DFT results

At the evGW@r2SCAN level, CsVCl6 in F-43m shows a calculated Eg (direct) of 4.978 eV.
According to PET-OMat-S (machine-learned potential), tetragonal NiIrMnTi in P4_2/mmc, No. 131 has a GH of 78.33 GPa, a VRH-averaged elastic modulus E of 203.3 GPa, a C11 of 226.4 GPa, a C12 of 105.6 GPa, a C13 of 147.3 GPa and a C33 of 289.4 GPa.
At the mBEEF level, hexagonal ZnCuAgY3Mg3 in P-6, No. 174 shows an average DOS within approximately ±0.2 eV of the Fermi level of 0.821 states/eV per atom.
At the DFT (PBEsol) level, orthorhombic PtTeSe in Pmn2_1, No. 31 shows a calculated energy gap of 0.00 eV.
According to PET-OMat-S (machine-learned potential), CaAuZn2Ge in I4mm has a lowest optical phonon frequency at Γ (imaginary shown as negative) of 70.72 cm⁻¹.
According to DFT (PBEsol), monoclinic Pb4Ni3 in C2/m, No. 12 has an average volume per atom of 19.5 A^3/atom.
According to DFT-LDA, tetragonal carbon dioxide in P4_2/mnm, No. 136 has a calculated Eg (direct) of 1.353 eV.
At the r2SCAN+D3(BJ) level, Kr in Fm-3m (+3% biaxial strain in the (111) plane) shows a calculated Eg (direct) of 7.980 eV. Experimentally, unstrained Kr (solid, Fm-3m) has a band gap of 11.6 eV (single crystal).
At the DFT (PBEsol) level, monoclinic Hg4CdMgSe2Te4 in C2, No. 5 (remark: doubtful: it relaxed to a cell whose proportions differ from the given one's by over 8%) shows an electron band mass of 0.47 mₑ.
At the PET-OMat-S (machine-learned potential) level, monoclinic Au6MnTi in C2/m, No. 12 shows a bulk elastic modulus of 130 GPa.
According to MACE-MPA-0 (machine-learned potential), rhombohedral In3O in R-3c, No. 167 has an average volume per atom of 21.8 A^3/atom.
According to rVV10, rhombohedral erbium oxyfluoride in R-3m, No. 166 has a calculated density of 8.414 g/cm3, a ⟨dNN⟩ of 2.328 angstrom, a lattice parameter a of 3.817 angstrom, a lattice parameter c of 18.98 angstrom and an average distance from the Er site to its 8 nearest neighbors of 2.357 angstrom. As measured, ErOF (R-3m) has a = 3.782, c = 18.81 Å (rhombohedral, hexagonal axes). As measured, ErOF (phase not stated) has a density of 8.65 g/cm³.